Crystal, System, Theory, Result
gaseous Al(hfac)(CH3)2, hfac: hexafluoroacetylacetonate, PBE0-D3(BJ), "d(Al-C), central atom to ligand 1.945 angstrom; d(Al-O), central atom to ligand 1.877 angstrom; intrinsic atomic orbital (IAO) charge on the central Al 1.24 e; partial atomic charge of the central Al by Bader partitioning 2.42 e"
transition state of the gas-phase ligand exchange RhCp(CO)2 + AlH3 → RhH(CO)2 + AlH2Cp, singlet path, ωB97X-D3(BJ), length of the forming Al–C bond 2.77 angstrom; MBO(Al···C) for the bond being formed 0.16
transition state of the gas-phase ligand exchange NiCp2 + Al(CH3)3 → Ni(CH3)Cp + Al(CH3)2Cp, "triplet path, step 1 of 2", ωB97X-D3(BJ), aluminum–carbon distance for the bond that the reaction forms 2.43 angstrom; Al-C Mayer bond order (bond formed by the reaction) 0.36
intermediate in the gas-phase ligand-exchange reaction Al(C2H5)3 + AlH3 → AlH(C2H5)2 + AlH2(C2H5), "singlet, with both the old and the new bonds", ωB97X-D3(BJ), aluminum–carbon distance for the bond that the reaction forms 2.12 angstrom; Al-C Mayer bond order (bond formed by the reaction) 0.59